First-principles data

At the RPBE on rescaled rev-vdW-DF2 geometries level, interstitial fluorine just below the Ni/Si-terminated (010) surface of NiSi (axes b < a < c, weakest-bound atom of a 5.2 F atoms/nm² adlayer (3 per cell), rest left on the surface, most stable site within 2.15 Å below the surface) (remark: the same calculation in rev-vdW-DF2 missed its lab check on pure metals; a host atom moved far off its site; metastable, as a structure with a displaced host atom lies lower) shows an energy relative to F on the surface of 3.92 eV.
According to rev-vdW-DF2, interstitial F in the subsurface of Si-terminated Mo3Si(110) (most favorable subsurface site in the top 2.15 Å for the most weakly adsorbed atom at a coverage of 4.4 F atoms per nm² (3 per supercell), the rest left on the surface) (remark: this method missed its lab check on pure metals) has an energy relative to F on the surface of 4.98 eV.